{"formula": "pair of neutral Sc and Zr atoms in vacuum", "case": "state: lowest found, energy reference: free atoms", "xc": "scalar-relativistic ωB97M-V", "remark": "not checked against measurements", "interatomic potential at 0.6 Å [eV]": 849.5, "interatomic potential at 0.7 Å [eV]": 515.3, "interatomic potential at 0.8 Å [eV]": 315.9, "interatomic potential at 0.9 Å [eV]": 194.6, "interatomic potential at 1 Å [eV]": 124.2, "interatomic potential at 1.1 Å [eV]": 79.73}
{"formula": "Si dangling bond with two Si and one O back bonds near the interface of Si(001) with a HfO2/SiO2 stack", "case": "0.6 Å into the Si from interface 1, the upper (001) face of Si against SiO2, total charge +1, reaction: Si-H + H on an anion → bare Si + H2", "xc": "HISS + transition-state theory with a kT/h prefactor", "remark": "one path at one site in one model; the same calculation in HSE06 missed its lab check", "log10 of the forward rate constant (s⁻¹) from the ZPE-corrected barrier at 125 °C": 9.9, "log10 of the forward rate constant (s⁻¹) from the ZPE-corrected barrier at 400 °C": 11.3, "decadic logarithm of the ZPVE-corrected rate constant of the reverse reaction in s⁻¹ at 125 °C": 9.8, "decadic logarithm of the ZPVE-corrected rate constant of the reverse reaction in s⁻¹ at 400 °C": 11.3}
{"formula": "the aqueous cleavage of the Si-Si bond of Si(OH)3-SiH3 (a cluster model of silicon) by OH⁻", "case": "3 further explicit waters, etchant at 1 mol/L, associative path", "xc": "ωB97M-V/C-PCM//B3LYP-D4", "remark": "this method missed its lab check", "ΔG(separated reactants → reactant complex) at 25 °C [kJ/mol]": -20.3, "Gibbs free energy of the first transition state (Si-O bond formation and H transfer) relative to the separated reactants at 25 °C [kJ/mol]": 26.9, "ΔG for forming the first intermediate, an adduct, from the separate reactants at 25 °C [kJ/mol]": 7.3, "Gibbs free energy of TS2 (Si–Si bond cleavage) relative to the separated reactants at 25 °C [kJ/mol]": 10.8, "Gibbs free energy of the second intermediate (bond cleaved, new group on the central atom) relative to the separated reactants at 25 °C [kJ/mol]": -31.8, "relative Gibbs energy of the third transition state (hydrogen transfer, 25 °C, separated reactants = 0) [kJ/mol]": -25.7}
{"formula": "gaseous GeCl2(OEt)⁺", "case": "singlet, cation of: dichloro(ethoxo)germanium", "xc": "ωB97X-D3(BJ)", "q_Hirshfeld(Ge) [e]": 0.74, "min. signed Hirshfeld charge on one Cl atom [e]": 0.08, "max. Hirshfeld charge on one Cl atom [e]": 0.09, "Hirshfeld charge on the ethoxy ligand [e]": 0.09}
{"formula": "amorphous oxide with a metal composition of In:Ga:Zn = 1:2:1", "case": "In atom (bonded to 5 O at 2.05 to 2.26 Å), non-defective cell, melt-quench realization 2", "xc": "r2SCAN with semicore states", "remark": "such values missed their lab check, which had only other elements; a learned potential made the glass", "¹¹⁵In nuclear quadrupole coupling constant (C_Q) [MHz]": -283}
{"formula": "gas-phase reaction Si(CH3)2(N(CH3)2)2 + SiH3OH → Si(CH3)2(OSiH3)(N(CH3)2) + HN(CH3)2", "case": "second reactant: a molecular model of a lone silanol, in its smallest model; surface modeled: silica", "xc": "ωB97X-D3(BJ)", "r(Si–O) for the bond formed in the first product [Å]": 1.66, "Mayer bond order of the new Si-O bond in the first product": 1.07, "Hirshfeld charge of the reaction-site Si atom in the first product [e]": 0.46, "length of the newly formed H–N bond in the second product [Å]": 1.01, "H-N Mayer BO (bond formed, product 2)": 0.98}
{"formula": "N vacancy with added O near the interface of Al2O3 on GaN(0001)", "case": "1.5 Å from the Al2O3/Ga-face GaN(0001) interface (interface 1), on the GaN side", "xc": "DFT (r2SCAN)", "remark": "one site in one model; the defect moves or rebonds away from this site; includes a wider rearrangement of the stack; not checked against measurements", "E_pass (vs. O2 molecules, EF at GaN midgap, exothermic if negative) [eV]": -4.26, "passivation reaction energy (negative if exothermic) from H2O, releasing H2 (Fermi level at mid-gap of GaN) [eV]": -1.78}
{"formula": "Pca2₁ HfO2 with 3.12% Mn on cation sites, compensated by vacancies on 1.56% of O sites", "case": "fully relaxed, one Hf31MnO63 SQS, uniform switching through the tetragonal P4_2/nmc structure", "xc": "HSE06 on r2SCAN+rVV10 geometries", "calculated band-gap energy (at the transition state) [eV]": 4.17}